When Cd3Se2Te [No. 156] ((0001) biaxial strain, ε = +3%) is calculated with bond-order (force field), the elastic strain energy is 12.96 meV/atom and the average in-plane stress (tensile positive) is 2.324 GPa.
We ran PET-OMat-S (machine-learned potential) on WC-type MoN [No. 187] ((0001) biaxial strain, ε = +3%) and found that its elastic strain energy is 26.80 meV/atom and its average in-plane stress (tensile positive) is 13.91 GPa.
When Al2In2BiAs2Sb [No. 25] (uniaxial [010] strain of -3%) is calculated with PBE, the elastic strain energy is 5.279 meV/atom and the uniaxial tensile stress (negative in compression) is -1.980 GPa.
When La3Si2N3O4 [No. 71] ((001) biaxial strain, ε = +1.5%) is calculated with MACE-MPA-0 (machine-learned potential), the elastic strain energy is 4.753 meV/atom and the average in-plane stress (tensile positive) is 4.036 GPa.